Calculated properties

a-InGaZnO4 obtained at a quenching rate of 270 K ps⁻¹, O atom (bonded to 1 Ga and 2 Zn at 1.85 to 1.97 Å), pristine structure from quench run 1 / r2SCAN (remark: such values missed their lab check; a learned potential made the glass; the sign means little, as η is near 1) / C_Q (e²qQ/h) of ¹⁷O 5.31 MHz / electric-field-gradient (EFG) asymmetry η 0.96
amorphous 4:2:3 indium-gallium-zinc oxide, O atom (bonded to 2 In and 2 Zn; 3.24 Å from the defect) at an O vacancy (charge +2; the missing O was bonded to 2 In and 2 Zn; nearest metals In at 2.2 Å, Zn at 2.3 Å, Zn at 2.4 Å, In at 2.5 Å and In at 3.4 Å) / LAK on r2SCAN geometries (remark: such values missed their lab check; a learned potential made the glass; the sign means little, as η is near 1) / C_Q (e²qQ/h) of ¹⁷O -1.43 MHz
amorphous In-Ga-Zn oxide (In:Ga:Zn = 2:1:3), O atom (bonded to 1 In, 1 Ga and 1 Zn; 2.54 Å from the defect) at an O vacancy (charge 0; the missing O was bonded to 1 In, 1 Ga and 2 Zn; nearest metals Ga at 1.7 Å, In at 1.9 Å, Zn at 2.0 Å, Zn at 2.6 Å and Ga at 2.8 Å) / LAK on r2SCAN geometries (remark: such values missed their lab check; a learned potential made the glass; it may ionize in a larger cell) / C_Q (e²qQ/h) of ¹⁷O 4.86 MHz
amorphous 1:3:2 indium-gallium-zinc oxide, O atom (bonded to 1 In, 2 Ga and 1 Zn; 3.24 Å from the defect) at an O vacancy (charge 0; the missing O was bonded to 2 In and 1 Ga; nearest metals In at 1.6 Å, Ga at 1.9 Å, In at 2.0 Å, Ga at 3.2 Å and Ga at 3.2 Å) / HSE06 on r2SCAN geometries (remark: such values missed their lab check; a learned potential made the glass) / C_Q (e²qQ/h) of ¹⁷O -1.67 MHz